| compound | symmetry | system | method | voltage for one added Li atom [V] | volume that one added Li atom takes up [Å³] | change of the cell's net moment with one Li atom added [μB] |
|---|---|---|---|---|---|---|
| MgSi | P2$_{1}$/m, no. 11 | lithium interstitial ($\mathrm{Li_{i}}$) | DFT (r2SCAN) | -0.61 | 52.1 | 0.00 |